At the optB86b-vdW on r²SCAN geometries level, dissolved Sc in Mo3Al (Pm-3n) (rich limits set by the pure elements or spontaneous vacancies, ignoring other compounds) (remark: the same calculation in r2SCAN missed its lab check; this route is in doubt) shows an activation energy for Mo-vacancy-mediated diffusion at equilibrium under Mo-rich conditions, referenced to the most stable site of 6.27 eV and a Q (V_Mo mechanism, equilibrium, Al-rich, from the most stable site) of 5.96 eV.